Calculated properties

formula; space group; system; functional; remark; result
Ti3In; I4/mmm; +2% uniaxial strain along [001]; HSE06 hybrid DFT; without LO-TO splitting; maximum zone-center phonon frequency (no LO-TO splitting) 286 cm^-1
wurtzite GaP; -; ε_[11-20] = +0.8%, uniaxial; DFT (PBEsol); -; "strain-induced change in total energy 0.461 meV/atom; uniaxial normal stress (compression negative) 1.101 GPa"
Ge7 Si3 Sn2; #156; +1.5% shear, axes [1-100] and [11-20]; DFT (PBEsol); -; "strain-induced change in total energy 0.786 meV/atom; shear stress σs 0.685 GPa"
Al1 B1 N2; #160; at a pressure of 6 GPa; r2SCAN meta-GGA; -; "a-axis lattice constant 2.825 Å; lattice parameter c 27.73 Å; mass per unit volume 3.421 g/cm³; mean nearest-neighbour (NN) spacing 1.643 Å; min. N–1NN distance 1.512 Å; longest N–neighbour distance in the first coordination sphere 1.862 Å"
Mg2Zn2S3Te; R3m; -0.75% biaxial strain in the (0001) plane; SevenNet-l3i5 (machine-learned potential); -; lowest ω_opt(Γ) (< 0 if imaginary) 27.92 cm^-1
Cu2 Ge1 Ni2; #164; -; SevenNet-0 (machine-learned potential); -; "Hill shear modulus 33.44 GPa; Young's modulus (Voigt–Reuss–Hill average) 92.75 GPa; elastic stiffness coefficient c11 204.5 GPa; elastic stiffness coefficient c12 145.9 GPa; elastic stiffness coefficient c13 77.58 GPa; elastic stiffness coefficient c33 222.2 GPa"
Hf1 Nb2 O8 Sr1; #164; -; PET-OMat-S (machine-learned potential); -; "Hill shear modulus 24.92 GPa; Young's modulus (Voigt–Reuss–Hill average) 66.76 GPa; elastic stiffness coefficient c11 121.3 GPa; elastic stiffness coefficient c12 75.58 GPa; elastic stiffness coefficient c13 36.87 GPa; elastic stiffness coefficient c33 98.26 GPa"
ordered In0.75Ga0.25P; #25; -; r2SCAN meta-GGA; -; average volume per atom 24 Å³/atom
Au1 Bi1 Mg1; #12; keeping the AgMgBi lattice; PET-OMat-S (machine-learned potential); -; lowest ω_opt(Γ) (< 0 if imaginary) 19.00 cm^-1
Cu1 Nb2; #140; -; HSE12; -; lowest ω_opt(Γ) (< 0 if imaginary) 13.46 cm^-1
Al5 As1 Bi2 P2; #119; -; r2SCAN meta-GGA; -; ΔEf -0.3 eV atom⁻¹
Au4 Nb1; #87; ε_[001] = -0.8%, uniaxial; HSE06 hybrid DFT; without LO-TO splitting; maximum zone-center phonon frequency (no LO-TO splitting) 164 cm^-1